According to HSE06, K2AgIrH6 (P-3m1, No. 164) has a volumetric mass density of 4.090 g cm⁻³, a mean nearest-neighbour (NN) spacing of 1.958 Å, a lattice constant a of 5.781 Å, a lattice parameter c of 5.391 Å and an average distance from the Ag site to its 6 nearest neighbors of 2.249 Å.

At the r2SCAN level, ordered Si0.4375Ge0.5625 (P3m1, No. 156) shows a volumetric mass density of 4.104 g cm⁻³, a mean nearest-neighbour (NN) spacing of 2.398 Å, a lattice constant a of 3.918 Å, a lattice parameter c of 25.88 Å and an average distance from the Si site to its 4 nearest neighbors of 2.397 Å.

According to r2SCAN, Sr3Li2Mg2P4 (P-3m1, No. 164) has a volumetric mass density of 2.992 g cm⁻³, a mean nearest-neighbour (NN) spacing of 2.725 Å, a lattice constant a of 4.335 Å, a lattice parameter c of 15.32 Å and an average distance from the Li site to its 3 nearest neighbors of 2.503 Å.

According to r2SCAN, CuPdP (P4/nmm, No. 129) has a volumetric mass density of 8.176 g cm⁻³, a mean nearest-neighbour (NN) spacing of 2.390 Å, a lattice constant a of 3.657 Å, a lattice parameter c of 6.102 Å and an average distance from the Cu site to its 4 nearest neighbors of 2.423 Å.

At the r2SCAN level, Cs2Mg2SnTe4 (C2/m, No. 12) shows a volumetric mass density of 4.500 g cm⁻³, a mean nearest-neighbour (NN) spacing of 3.067 Å, a lattice constant a of 17.39 Å, a b-axis length of 4.682 Å, a lattice parameter c of 9.021 Å and an interaxial angle β in the conventional cell of 108.5 °.

At the r2SCAN level, Sc3GaP4 (Pm, No. 6) shows a volumetric mass density of 3.050 g cm⁻³, a mean nearest-neighbour (NN) spacing of 2.476 Å, a lattice constant a of 5.406 Å, a b-axis length of 4.268 Å, a lattice parameter c of 7.752 Å and an interaxial angle β in the conventional cell of 90.17 °.

According to HSE06, KLiCdS2 (I-4m2, No. 119) has a volumetric mass density of 3.130 g cm⁻³, a mean nearest-neighbour (NN) spacing of 2.738 Å, a lattice constant a of 4.160 Å, a lattice parameter c of 13.65 Å and an average distance from the Cd site to its 4 nearest neighbors of 2.539 Å.

According to HSE06, ordered Mo0.25W0.75O3 (P4, No. 75) has a volumetric mass density of 6.346 g cm⁻³, a mean nearest-neighbour (NN) spacing of 1.798 Å, a lattice constant a of 5.223 Å, a lattice parameter c of 8.051 Å, a mean W–neighbor distance (5 nearest neighbors) of 1.855 Å and a mean Mo–neighbor distance (5 nearest neighbors) of 1.843 Å.

According to r2SCAN, CrVO4-type gallium(III) phosphate has a volumetric mass density of 4.425 g cm⁻³, a mean nearest-neighbour (NN) spacing of 1.589 Å, a lattice constant a of 5.188 Å, a b-axis length of 7.677 Å, a lattice parameter c of 6.207 Å and an average distance from the Ga site to its 6 nearest neighbors of 1.996 Å. Experiment gives GaPO4 (P3121) a density of 3570 kg/m³.

According to HSE06+D3, LaSeBr (P4/nmm, No. 129) has a volumetric mass density of 6.097 g cm⁻³, a mean nearest-neighbour (NN) spacing of 3.011 Å, a lattice constant a of 4.506 Å, a lattice parameter c of 7.987 Å and an average distance from the La site to its 6 nearest neighbors of 3.118 Å.

At the r2SCAN level, SrMg4AsP7 (P1) shows a volumetric mass density of 3.018 g cm⁻³, a mean nearest-neighbour (NN) spacing of 2.380 Å, a lattice constant a of 6.561 Å, a b-axis length of 6.636 Å, a lattice parameter c of 7.295 Å and a mean Sr–neighbor distance (6 nearest neighbors) of 2.962 Å.

According to r2SCAN, Ba2AgAs (R-3m) has a volumetric mass density of 4.744 g cm⁻³, a mean nearest-neighbour (NN) spacing of 3.346 Å, a lattice constant a of 4.818 Å, a lattice parameter c of 23.90 Å and an average distance from the As site to its 6 nearest neighbors of 3.264 Å.